First-principles data

LDA predicts that AlIn₃N₆Sc₂ [C2/m] has a hole eff. mass (directional harmonic avg.) of 0.476 m_0.
PBE gives W3MoO12 [Pmm2] (-1.2% uniaxial strain along [010]) (remark: doubtful) a hole eff. mass (directional harmonic avg.) of 1.656 m_0.